Simulation summary

Crystal	Symmetry	System	Functional	Result
Y2Be2MnSi2O10	P21/c	-	r2SCAN+U	volume 10.5 Å³ per atom
YNbN2	Pnma	-	r²SCAN	shear modulus 135 GPa; Young's modulus 337 GPa
Zr3N4(001)	Cmcm	-	r²SCAN	ionization potential 5.45 eV
MgP4O11	P-1	-	r2SCAN+rVV10	shear modulus 30 GPa; Young's modulus 69 GPa
Sb11S18	P1	-	r2SCAN+rVV10	bulk modulus 18 GPa
NiCu3Ga	Cm	(11-2) surface, slab: large	r²SCAN	adsorption energy of H by r2SCAN -0.59 eV; adsorption energy of CH3 by r2SCAN 0.57 eV; adsorption energy of H less that of CH3 by r2SCAN -1.15 eV
Zr3Ni3Sb4	I-43d	-	the study of doping limits (r2SCAN, against HSE06's band edges)	p-type doping limit above the valence-band top -0.55 eV; n-type doping limit below the conduction-band bottom -0.41 eV
LaCrSi2	Cmcm	(111) surface	r²SCAN	surface energy 1.26 J/m²
RuOsSi2	P21	-	r²SCAN	net magnetic moment 0.00 μB per atom
Pt4In	P4/m	-	r²SCAN	shear modulus 56 GPa; Young's modulus 156 GPa
TlSr2MoReTcO12	C2/c	-	r²SCAN	formation energy -2.22 eV per atom
BeIn2O4	Pnma	-	HSE06	calculated band gap 3.38 eV